Computed values

indium incorporated at one Si lattice site 0.5 Å beneath the Si-terminated (112) surface of MoSi₂ (tetragonal) by rev-vdW-DF2 (remark: this method missed its lab check on pure metals) -> energy change on replacing one silicon atom with indium drawn from gaseous InH₃ less 3/2 H₂, the removed atom going to solid silicon -1.84 eV, ΔE_seg (this site minus the equivalent site at 4.4 Å depth) -1.90 eV
single Ir atom on free-standing monolayer 1H-TaS₂ with one S of the top layer substituted by O by RPBE on rev-vdW-DF2 geometries (remark: not checked against measurements; a trap on the path costs more to leave; from below, a trap on the path costs more to leave) -> energy barrier for penetration through the sheet from above, measured from the landing site 1.85 eV, bottom-to-top penetration barrier (E_b) from the as-landed adsorbed state 2.27 eV
the gas-phase reaction PbCl2 → PbCl + Cl by a collision-limit estimate on CCSD(T)//PBE0-D3(BJ) (remark: not checked against measurements; spin-orbit coupling is treated only roughly) -> log10 k_∞ (s⁻¹), upper bound, 200 °C -19.5, log10 k_∞ (s⁻¹), upper bound, 300 °C -13.3, log10 k_∞ (s⁻¹), upper bound, 400 °C -9.0
4H-silicon carbide, interstitial F atom neighboring the C self-interstitial (Fᵢ–Cᵢ), 4H polytype, charge -2, spin 1/2, about Cs symmetry, nucleus: Si with 5 C at 1.86 to 1.95 Å, 1.87 Å from the atom with the most spin by PBEsol on HSE06 geometries (remark: the isotropic part lacks core polarization) -> ²⁹Si a_iso 12.8 MHz, axial component b of the ²⁹Si hyperfine tensor (A∥ = a + 2b) -0.10 MHz
hexagonal Cd₃Sc in P6₃/mmc, at the r2SCAN equilibrium geometry by r2SCAN+SOC -> ρ₀λ product along a (constant mean free path approximation) 15.2 ×10⁻¹⁶ Ω m², resistivity–mean free path product for transport along c, constant-λ approximation 13.2 ×10⁻¹⁶ Ω m², product of bulk resistivity and electron mean free path ρ_0λ (constant λ, conductivity averaged over directions) 14.5 ×10⁻¹⁶ Ω m²
CClI₂⁻ + H dissociation channel of electron attachment to an isolated CHClI₂ molecule by r2SCAN-D4//ωB97X-D3(BJ) (remark: not checked against measurements) -> thermochemical threshold at 0 K 1.36 eV
GaN in the flat-layer P6_3/mmc-type hexagonal structure (planarity imposed), 8.33% of cation sites occupied by Gd, epitaxially strained to the (0001) plane of the wurtzite phase at -2% biaxial strain, single Ga₄₄Gd₄N₄₈ SQS by r2SCAN+rVV10 (remark: the same calculation in HSE06 missed its lab check; 4f levels left out) -> calculated band-gap energy (counting any defect levels) 2.08 eV
amorphous Al₂O₃ with 7.2 OH/nm², reaction MoCl5 → MoCl4* + Cl* at a full inhibitor layer of butanoic acid (bound by nPrCOOH + OH* → C4H7O2* + H2O; 4.5 per nm²), surface cell area 1.11 nm², p = 10 Pa by transition-state theory on optB88-vdW//r2SCAN+rVV10 (remark: not checked against measurements; from a constrained structure, not a true saddle; one patch of a glass that a learned potential made; the final products' energy is unknown; the slab has a lower form; with estimated vibrations) -> log10(net TOF / s⁻¹) at 250 °C, without competing reactions -27.3, log10(net TOF / s⁻¹) at 400 °C, without competing reactions -21.7, log10(net TOF / s⁻¹) at 550 °C, without competing reactions -18.2
In-Ga-Zn oxide (amorphous, 4:1:1 metal atomic ratio), In atom (with a share of the trapped electrons; neighbours O at 2.17, 2.24, 2.39 and 2.42 Å; nearest metal In at 3.04 Å; 3.83 Å from the defect) at interstitial H (charge -1; as a hydroxyl; nearest metals Ga at 2.4 Å, In at 2.6 Å, In at 2.7 Å, In at 2.8 Å and In at 3.2 Å) by HSE06 ΔSCF on r2SCAN geometries (remark: not checked against measurements; a learned potential made the glass; metals trap two of the electrons, and in HSE06 such forms are almost never as stable as charge +1; includes a lasting rearrangement of the glass; without the cell's charged background, about 0.2 eV higher per unit of positive charge) -> In 3d core-level binding energy shift relative to the In average in the defect-free film -0.26 eV
the gas-phase dissociative electron attachment e⁻ + HONO → NO⁻ + OH, parent molecule: nitrous acid by r2SCAN-D4//ωB97X-D3(BJ) (remark: not checked against measurements) -> thermochemical threshold at 0 K 1.84 eV
amorphous In-Zn oxide (In:Zn = 5:1), Zn atom (neighbours O at 1.93, 1.94, 2.02 and 2.04 Å; nearest metal In at 3.08 Å), defect-free, quenched sample 1 by HSE06 ΔSCF on r2SCAN geometries (remark: not checked against measurements; a learned potential made the glass) -> Zn 2p core-level binding energy shift relative to the Zn average in the defect-free film 0.16 eV
gas-phase dissociative ionization e⁻ + BMe2(NH3) → BMe(NH3)⁺ + CH3 + 2 e⁻ by PBE0-D3(BJ)//ωB97X-D3(BJ) (remark: not checked against measurements) -> thermochemical threshold at 0 K 9.49 eV
In-Ga-Zn oxide (amorphous, 5:1:3 metal atomic ratio), O atom (bonded to 1 In and 3 Zn at 1.91 to 2.35 Å), defect-free quenched configuration #2 by LAK on r2SCAN geometries (remark: such values missed their lab check; a learned potential made the glass) -> ¹⁷O quadrupolar coupling constant C_Q -1.43 MHz
hexagonal tantalum disilicide (TaSi₂) in P6₂22, Mn hopping between interstitial positions by RPBE on r2SCAN geometries (remark: not checked against measurements) -> activation energy for migration in the [001] direction 2.24 eV, E_m (3D) 2.50 eV, E_sol of Mn at the highest saddle point (μ_Mn = E_bulk) 4.15 eV
gaseous Ta(NtBu)Cl, name: (tert-butylimido)chlorotantalum by binary-encounter-Bethe (BEB) theory on Hartree-Fock orbitals with an ωB97M-V threshold (remark: not checked against measurements; Hartree-Fock's electronic state may differ from DFT's; spin-contaminated) -> total electron-impact ionization cross section at 50 eV 19.9 Å², total electron-impact ionization cross section at 70 eV 20.8 Å², total electron-impact ionization cross section at 100 eV 20.1 Å², total electron-impact ionization cross section at 200 eV 15.7 Å², total electron-impact ionization cross section at 500 eV 9.16 Å², total electron-impact ionization cross section at 1000 eV 5.54 Å²
La-doped wurtzite AlN with La on 33.3% of cation sites, (0001)-oriented film at 0% biaxial strain, single Al₃₂La₁₆N₄₈ special quasirandom structure, monodomain by r2SCAN+rVV10 -> piezoelectric tensor component e33 at fixed internal coordinates -0.74 C/m², internal-strain term of e33 1.89 C/m², elastic constant C33 without internal-strain relaxation 337 GPa
B2 AgZn by PBEsol + Boltzmann transport (remark: the same calculation in r2SCAN missed its lab check) -> phonon-limited electron mean free path at 295 K, calculated as ρλ divided by the phonon-limited resistivity 15.3 nm, current-weighted mean electron scattering length λ_mfp at 295 K 15.9 nm
Ru/Si-terminated RuSi(110) (CsCl structure) with one Si atom at a depth of 2.1 Å replaced by Ti by r2SCAN+rVV10 on rescaled rev-vdW-DF2 geometries (remark: the same calculation in rev-vdW-DF2 missed its lab check on pure metals) -> E_f(Ti_Si) with respect to solid Ti and Si -1.23 eV, ΔE_seg (this site minus the equivalent site at 4.2 Å depth) -0.14 eV
a free-standing (100) film of 3 cation layers cut from tetragonal (P42/nmc) Hf0.5Zr0.5O2, indexed on a 3.6 × 3.6 × 5.2 Å cell, Hf and Zr in alternate planes, bare by r2SCAN+rVV10 (remark: not checked against measurements; the film left that phase as it relaxed, and what it became depends on the search; the k-mesh can miss a band edge) -> ionisation energy on the higher-vacuum-level side 7.04 eV, ionization energy (IE) on the side with the lower vacuum energy 6.94 eV, electron affinity of the surface with the higher vacuum level 3.02 eV, E_EA on the low-vacuum-level side of the slab 2.92 eV, calculated band-gap energy (counting any surface states) 4.02 eV
splitting of CH₂OH* into co-products CH₂* and OH* on the (0001) face of ruthenium by RPBE//rev-vdW-DF2 -> energy barrier for the surface reaction from the adsorbed initial state 0.55 eV
rock salt AlN with Dy on 4.17% of the cation sites, stress-free, one quasi-random Al46Dy2N48 cell by r2SCAN+rVV10 -> ECN(Al) 5.9, average length of bonds to Al 2.032 angstrom, ECN(Dy) 6.0, average length of bonds to Dy 2.212 angstrom, ECN(N) 5.9, average length of bonds to N 2.036 angstrom
α-magnesium by r2SCAN (remark: not checked against measurements) -> square of the intraband plasma energy along the a axis 51.6 eV², (ħω_p,c)² 60.6 eV²
(2×1) Si₀.₅Ge₀.₅(100) with one hydrogen atom chemisorbed on each atom of the surface dimers, etch step (*Ge)2(*SiH)GeH + Cl(g) → (*Ge)2(*SiH)Ge• + HCl(g) (Cl• taking H), A_cell = 1.22 nm² by r2SCAN+rVV10 (remark: one random arrangement of the alloy; without the halogen atom's spin-orbit coupling) -> zero-point energy correction to the reaction energy from separated reactants to separated products -0.02 eV
one N2 molecule on free-standing monolayer h-BN with a triangular nine-atom hole (six B and three N) whose 9 rim atoms each carry one H by rev-vdW-DF2 on r2SCAN+rVV10 geometries (remark: r2SCAN+rVV10 missed its lab check on the few such cases measured; a lower path may be missing; partly strain, at r2SCAN+rVV10's lattice constant) -> energy at the top of the permeation barrier, measured from the gas-phase level 0.066 eV, permeation barrier from the physisorbed state 0.203 eV
N on O's site in amorphous In-Ga-Zn oxide (In:Ga:Zn = 1:1:2), at an O site originally bonded to Zn at 1.96 Å, Zn at 1.97 Å, Zn at 2.12 Å, In at 2.17 Å by r2SCAN (remark: a learned potential made the glass; not checked against measurements, and a related check on crystals missed; a single hole may be bound too weakly; one site in one model; the holes would rather be in the valence band) -> effective U of the defect 1.00 eV
isolated neutral Cu–Sn atom pair, most stable electronic state found, E = 0 for the dissociated atoms by scalar-relativistic Hartree-Fock (remark: not checked against measurements) -> interatomic potential at 2.2 Å 0.190 eV
the hcp Ru(0001) / 7 atomic planes of bcc Mo(110) / hcp Ru(0001) junction, listed from the bottom up, matched at 15:14:15 surface cells, strained by up to 1.8%, each crystal's close-packed rows turned from the last one's by 11° then 11° by r2SCAN (remark: an idealized interface) -> interfacial separation between Mo and the overlying Ru 2.28 angstrom, closest Mo–Ru contact distance between the Mo and the overlying Ru 2.45 angstrom
clean GaAs(001) β2(2×4), reaction PH2C(CH3)3(g) → PHC(CH3)3* + H* (dissociative adsorption; PHC(CH3)3 goes to the Ga atom and H to the As atom) at a threefold atom at the trench's edge and the dimer atom that it bears (bare Ga and bare As), in-plane supercell area 2.55 nm² by transition-state theory on r2SCAN+rVV10 (remark: this method missed its lab check on barriers) -> log10 k (s⁻¹) for barrier crossing from the adsorbed state, 400 °C 3.7, log10 k (s⁻¹) for barrier crossing from the adsorbed state, 550 °C 5.4, log10 k (s⁻¹) for barrier crossing from the adsorbed state, 700 °C 6.6
low-density amorphous InGaZnO₄ (5.24 g/cm³), O atom (bonded to 3 In and 1 Zn; 3.75 Å from the defect) at interstitial H (charge -1; as a hydroxyl; nearest metals Zn at 2.3 Å, Zn at 2.6 Å, In at 2.9 Å, In at 3.0 Å and In at 3.3 Å) by HSE06 on r2SCAN geometries (remark: such values missed their lab check; a learned potential made the glass; metals trap two of the electrons, and in HSE06 such forms are almost never as stable as charge +1) -> ¹⁷O quadrupolar coupling constant C_Q 2.74 MHz
aqueous acid attack by H₃O⁺ on cluster-modeled low-k organosilicate (Si(CH₃)(OH)₂-OSi(OH)₃) with hydrolytic Si-O bond rupture, 3 added explicit waters, c(etchant) = 1 mol/L, along the associative path by r2SCAN-D4/SMD//B3LYP-D4 (remark: this method missed its lab check; probably too high, as the hydronium must stay beside the bond) -> reactant-complex free energy at 25 °C, referenced to the free reactants 17.3 kJ mol⁻¹, Gibbs free energy of the first transition state (Si-O bond formation and H transfer) relative to the separated reactants at 25 °C 85.4 kJ mol⁻¹, free energy ΔG of the reaction intermediate referenced to infinitely separated reactants (adduct, 25 °C) 87.4 kJ mol⁻¹, G(TS2) − G(separated reactants) for Si–O bond breaking with H transfer at 25 °C 97.1 kJ mol⁻¹, Gibbs energy ΔG of the post-reactive complex relative to the reactants at infinite separation (25 °C) 38.9 kJ mol⁻¹
short-circuited capacitor of tetragonal P4mm PbTiO₃(001) with TiN(001) electrodes, 16 cation planes thick, ending in TiO2 below and PbO above, rock-salt TiN strained to fit the film, abrupt single-domain model by r2SCAN+rVV10 (remark: not checked against measurements; the electrode is strained by up to 8.1%) -> energy of the up-polarized state relative to the down-polarized state 1.88 J m-2
B at the coincidence heterointerface of Ir(111) on Si-terminated 3C-SiC(111), one solute per 0.77 nm² of interface, lattice-matched at 4:3 surface cells with a 30° twist, mismatch strain of 1.9% and 1.9% taken up by SiC by RPBE (remark: the same calculation in r2SCAN missed its lab check; an idealized interface, with no sites tried inside the SiC; the conductor would break within itself first; includes a transfer of charge that parted faces wouldn't have) -> Rice-Wang change in work of separation per solute atom, solute on the SiC fracture surface (negative if embrittling) -0.30 eV